Q: What does HSE06 give for the (010) surface of CaAg3Ga3 (space group P21/m) (10.9 Å film)?
A: The density of states within about 0.2 eV of the Fermi energy is 0.344 states/eV per atom.